Simulation summary

With r²SCAN, we obtain for As on Si's site next to Zr on Si's site in alpha-quartz SiO2 in P3221 (charge +1, atom: O with 1 As at 1.66 Å and 1 Zr at 2.02 Å, 1.7 Å from the defect) a ground-state q_Bader(O) of -1.18 e and a change in O Bader charge relative to the perfect crystal of 0.44 e.
With r2SCAN on r2SCAN+rVV10 geometries, we obtain for a surface O atom (bonded to 3 Al, and to Mo of the adsorbate; 0.2 Å below the adsorbate-free surface's top heavy atom) beside the adsorbed product of the step MoF6 → MoF5* + F* on bare α-Al2O3(0001) (coverage 0.73 per nm²) (remark: the product may have lower forms; less sure, as electrons probably drifted into a level that the hole pulls down) a final-state partial charge on O from Bader analysis, including the charge of the core hole of -0.90 e.
With r²SCAN, we obtain for O diffusing interstitially in Al3Ti in I4/mmm, No. 139 (at the highest saddle for diffusion within the (001) plane, O next to 3 Al and 1 Ti) a partial charge on oxygen from Bader analysis of -1.73 e and a Bader atomic volume of oxygen of 11.6 Å3.
Calculations on an O atom (bonded to 3 Ir of the surface) of reacted O3 (split into O2 (on Ir) and O (on Ir)) on pristine Ir(111) (coverage 0.98 per nm²) with r2SCAN on r2SCAN+rVV10 geometries (remark: other products may be lower) yield a Bader atomic charge q(O) in the electronic ground state of -0.77 e, a final-state partial charge on O from Bader analysis, including the charge of the core hole of -0.62 e and a number of electrons gained by the adsorbate on core-hole formation from Bader analysis, which overestimates the charge transfer of 0.85.
With r2SCAN on r2SCAN+rVV10 geometries, we obtain for a surface O atom (bonded to Ti and 4 Sr; 1.6 Å below the surface's top heavy atom; one of 4 alike) of hydroxylated tetragonal SrTiO3(001), SrO-ended, with 3.3 OH that bridge two Sr and 3.3 lattice OH per nm² (remark: the real surface's full reconstruction is left out; the surface is metastable, as it has a lower form) a Bader atomic charge q(O) in the electronic ground state of -1.30 e and a final-state partial charge on O from Bader analysis, including the charge of the core hole of -0.81 e.
Calculations on a surface O atom (bonded to H and Si, and to In of the adsorbate; level with the adsorbate-free surface's top heavy atom) beside reacted InMe3 (split into C2H6In (on Ge and O) and CH3 (on Si)) on Si0.5Ge0.5(100), with OH on each dimer's Si and H on its Ge, on alternate sides of the row (coverage 0.82 per nm²) with r2SCAN on r2SCAN+rVV10 geometries (remark: one random arrangement of the alloy; other products may be lower) yield a Bader atomic charge q(O) in the electronic ground state of -1.47 e and a final-state partial charge on O from Bader analysis, including the charge of the core hole of -0.91 e.
Calculations on interstitial H in bixbyite In2O3 in Ia-3 (charge +1) with r²SCAN yield a Bader effective charge of an individual O atom at a distance of 1.0 Å from the defect center of -1.35 e, a Bader effective charge of an individual O atom at a distance of 1.8 Å from the defect center of -1.31 e, a Bader effective charge of an individual In atom at a distance of 2.3 Å from the defect center of 1.92 e, an average Bader charge of 2 O atoms 2.6 Å from the defect center of -1.29 e, an average Bader charge of 2 In atoms 2.6 Å from the defect center of 1.93 e and a Bader effective charge of an individual O atom at a distance of 2.9 Å from the defect center of -1.28 e.
With r2SCAN on r2SCAN+rVV10 geometries, we obtain for an O atom (in C3H5O; bonded to C, and to Si of the surface) of reacted EtCOOH (split into C3H5O (on Co and Si) and OH (on Si)) on CoSi2(111) without adsorbates, its outer trilayer consisting of one Co plane between two Si planes (coverage 0.91 per nm²) (remark: other products may be lower) a Bader atomic charge q(O) in the electronic ground state of -1.33 e, a final-state partial charge on O from Bader analysis, including the charge of the core hole of -0.83 e and a number of electrons gained by the adsorbate on core-hole formation from Bader analysis, which overestimates the charge transfer of 0.71.
Calculations on Si on Hf's site next to interstitial O in HfZrO4 in Pc (polar orthorhombic phase, Hf and Zr in alternate (001) planes, charge 0, atom: O with 1 O at 1.44 Å, 1 Hf at 2.15 Å and 1 Zr at 2.17 Å, bonded to the defect's own O) with r²SCAN yield a ground-state q_Bader(O) of -0.72 e and a change in O Bader charge relative to the perfect crystal of 0.60 e.
Calculations on a surface O atom (bonded to 2 Hf, and to Si of the adsorbate; 0.6 Å below the adsorbate-free surface's top heavy atom) beside intact adsorbed (3-aminopropyl)triethoxysilane on hydroxylated (-111) face of monoclinic-phase HfO2 bearing 2.3 terminal and 2.3 bridging OH groups per square nanometer (coverage 0.76 per nm²) with r2SCAN on r2SCAN+rVV10 geometries (remark: partly dissociated, with a bond stretched by over 18%; a bond of the surface opens) yield a Bader atomic charge q(O) in the electronic ground state of -1.47 e and a final-state partial charge on O from Bader analysis, including the charge of the core hole of -0.87 e.
Calculations on a surface O atom (bonded to H and Zn, and to Ga of the adsorbate; 0.7 Å above the adsorbate-free surface's top heavy atom; one of 2 alike) beside reacted GaMe3 (split into C2H6Ga (on O) and CH3 (on Zn)) on hydroxylated w-ZnO(0001) with a bridging OH coverage of 5.6 nm⁻² (coverage 0.92 per nm²) with r2SCAN on r2SCAN+rVV10 geometries (remark: the slab has an unscreened polarization field; other products may be lower) yield a Bader atomic charge q(O) in the electronic ground state of -1.30 e, a final-state partial charge on O from Bader analysis, including the charge of the core hole of -1.02 e and a max–min spread in initial-state O 1s chemical shifts among like atoms of 0.24 eV.
Calculations on an O atom (bonded to C, and to Cu of the surface) of intact adsorbed tBuCOOH on bare Cu(111) (coverage 1.14 per nm²) with r2SCAN on r2SCAN+rVV10 geometries yield a Bader atomic charge q(O) in the electronic ground state of -1.22 e, a final-state partial charge on O from Bader analysis, including the charge of the core hole of -0.75 e and a number of electrons gained by the adsorbate on core-hole formation from Bader analysis, which overestimates the charge transfer of 0.57.
Calculations on an O atom (bonded to C, and to 2 Mo of the surface; one of 2 alike) of intact adsorbed CO2 on bare Mo(110) (coverage 0.89 per nm²) with r2SCAN on r2SCAN+rVV10 geometries (remark: at best metastable, as a reacted form is lower) yield a Bader atomic charge q(O) in the electronic ground state of -1.16 e, a final-state partial charge on O from Bader analysis, including the charge of the core hole of -0.76 e and a number of electrons gained by the adsorbate on core-hole formation from Bader analysis, which overestimates the charge transfer of 0.74.
Calculations on substitutional Al on the Si site in Si2N2O in Cmc21, No. 36 (charge -1, atom: O with 1 Si at 1.58 Å and 1 Al at 1.72 Å, 1.7 Å from the defect) with r²SCAN yield a ground-state q_Bader(O) of -1.63 e and a change in O Bader charge relative to the perfect crystal of 0.01 e.
With r2SCAN on r2SCAN+rVV10 geometries, we obtain for an O atom (in ClMoO2; bonded to Mo, and to Si of the surface) of the adsorbed product of the step MoO2Cl2 → MoO2Cl* + Cl* on bare Si(100) p(2×2) surface with tilted dimers (coverage 0.85 per nm²) (remark: the product may have lower forms) a Bader atomic charge q(O) in the electronic ground state of -1.35 e.
With r²SCAN, we obtain for the H–F complex (H_i–F_O) in hafnon (HfSiO4) (charge 0) a Bader effective charge of an individual O atom at a distance of 4.8 Å from the defect center of -1.48 e.
With r2SCAN on r2SCAN+rVV10 geometries, we obtain for a surface O atom (bonded to Ga, and to Si of the adsorbate; 0.5 Å below the adsorbate-free surface's top heavy atom) beside reacted Si2Cl6 (split into Cl5Si2 (on O and Zn) and Cl (on Ga)) on bare a-InGaZnO4 (coverage 0.86 per nm²) (remark: one small patch, and a learned potential made the glass; other products may be lower) a Bader atomic charge q(O) in the electronic ground state of -1.47 e and a final-state partial charge on O from Bader analysis, including the charge of the core hole of -0.86 e.
With r2SCAN on r2SCAN+rVV10 geometries, we obtain for an O atom (bonded to Ru, and to Ti of the surface; one of 2 alike) of intact adsorbed RuO4 on O-terminated TiN(111) (1 ML of O on the sites of the next N layer, with H on one third of the O atoms) (coverage 1.08 per nm²) (remark: an idealized termination; partly dissociated, with a bond stretched by over 18%; a bond of the surface opens) a Bader atomic charge q(O) in the electronic ground state of -0.96 e, a final-state partial charge on O from Bader analysis, including the charge of the core hole of -0.66 e, a number of electrons gained by the adsorbate on core-hole formation from Bader analysis, which overestimates the charge transfer of 0.82 and a max–min spread in initial-state O 1s chemical shifts among like atoms of 0.20 eV.
Calculations on an O atom (in C2H7NOZr; bonded to H and Zr) of the adsorbed product of the step (O)2Zr(NMe2)2* + H2O → (O)2Zr(NMe2)(OH)* + HNMe2 (earlier: Zr(NMe2)4 binds at O-H and loses NMe2 as HNMe2, then the grafted group loses NMe2 as HNMe2 to another O-H) on hydroxylated (-111) surface of monoclinic ZrO2 with 4.5 bridging OH groups per nm² (coverage 0.75 per nm²) with r2SCAN on r2SCAN+rVV10 geometries (remark: the product may have lower forms) yield a Bader atomic charge q(O) in the electronic ground state of -1.30 e, a final-state partial charge on O from Bader analysis, including the charge of the core hole of -0.77 e and a number of electrons gained by the adsorbate on core-hole formation from Bader analysis, which overestimates the charge transfer of 0.28.
Calculations on an O-site vacancy in A-La2O3 (charge +2, on the O site with 4 La at 2.37 to 2.45 Å, atom: O with 6 La at 2.54 to 3.02 Å, 2.8 Å from the defect) with r²SCAN yield a ground-state q_Bader(O) of -1.43 e and a change in O Bader charge relative to the perfect crystal of 0.01 e.
Calculations on the Ga–N complex (Ga_i–N_O) in beta-Ga2O3 (charge +2, on the Ga site with 4 O at 1.84 to 1.87 Å and the O site with 3 Ga at 1.84 to 1.94 Å, atom: O with 4 Ga at 1.89 to 2.07 Å, 2.0 Å from the defect) with r²SCAN yield a ground-state q_Bader(O) of -1.30 e and a change in O Bader charge relative to the perfect crystal of 0.00 e.
Calculations on an O atom (in OH; bonded to H, and to Si of the surface; donating an H bond to O) of reacted O3 (split into OH (with H from the slab, on Si) and HO2 (with H from the slab, on Si)) on 4H-SiC(0001) surface with each topmost Si atom capped by one H atom (coverage 1.02 per nm²) with r2SCAN on r2SCAN+rVV10 geometries (remark: other products may be lower) yield a Bader atomic charge q(O) in the electronic ground state of -1.45 e, a final-state partial charge on O from Bader analysis, including the charge of the core hole of -1.03 e and a number of electrons gained by the adsorbate on core-hole formation from Bader analysis, which overestimates the charge transfer of 0.21.
With r²SCAN, we obtain for an O atom (bonded to 2 Hf at 1.95 to 1.96 Å with an angle of 141°; 4.5 Å into the amorphous HfO2 from the electrode's outer plane) in a stack of amorphous HfO2 between TiN(001) electrodes with 5.2 more O per nm² (remark: one small model of the interface; the stack has a lower, rebuilt form) a net atomic charge of O from Bader analysis of the ground state of -1.28 e and a number of screening electrons drawn onto the core-hole atom in states within roughly 1 eV of the Fermi energy of 0.00.
Calculations on an O atom (in Cl3OW; bonded to W) of reacted WOCl4 (split into Cl3OW (on O and Ru) and Cl (on Ru)) on Ru(0001)-p(2×2)-O (θ = 1/4, hcp sites) (coverage 0.99 per nm²) with r2SCAN on r2SCAN+rVV10 geometries (remark: other products may be lower) yield a Bader atomic charge q(O) in the electronic ground state of -0.81 e, a final-state partial charge on O from Bader analysis, including the charge of the core hole of -0.58 e and a number of electrons gained by the adsorbate on core-hole formation from Bader analysis, which overestimates the charge transfer of 0.85.
With r²SCAN, we obtain for an O atom (bonded to 2 Zr at 2.13 to 2.20 Å and 2 Hf at 2.15 to 2.23 Å; 3.6 Å into the orthorhombic Hf0.5Zr0.5O2 from the electrode's outer plane that the polarization points towards) in a stack of TiN(111)/orthorhombic Hf0.5Zr0.5O2/TiN(111) stack (remark: one small model of the interface; the stack's own moments are left out) a net atomic charge of O from Bader analysis of the ground state of -1.39 e.
With r²SCAN, we obtain for the vacancy–F complex (V_Ti–F_O) in anatase (TiO2) (charge -3) an average Bader charge of 2 O atoms 3.8 Å from the defect center of -1.17 e and an average Bader charge of 4 Ti atoms 3.9 Å from the defect center of 2.29 e.